{"formula": "(101) surface of α-cristobalite SiO₂ with 4.9 Q³ silanols/nm²", "case": "band of the rock of CH3 bonded to N (the 2nd highest in wavenumber of 3 such; 3 modes per cell) at the reacting site after the step O-H* + HfCp(NMe2)3 → O-Hf(NMe2)3* + CpH, cell area 1.6 nm²", "xc": "r2SCAN+rVV10", "remark": "such values missed their lab check in r2SCAN+rVV10; the product may have lower forms", "intensity-weighted centroid of the harmonic frequencies [1/cm]": 1156, "harmonic wavenumber ν̃ of the deuterated analogue (D instead of H) [1/cm]": 927}